r2SCAN+rVV10 predicts that the etch step (*O)2SiF2 + HCl(g) → (*O)SiClF2 + *OH (HCl breaking the Si-O back bond; once the site has reacted with 1 HF) on hydroxylated α-quartz SiO2(10-10) with 7.6 vicinal silanols nm⁻² (1.31 nm² cell) has a Si-Cl distance at the transition state (a bond that the reaction forms) of 2.44 Å, a O-H distance at the transition state (a bond that the reaction forms) of 1.03 Å, a chlorine–hydrogen separation in the transition state for the bond that breaks of 1.85 Å and a silicon–oxygen separation in the transition state for the bond that breaks of 1.76 Å.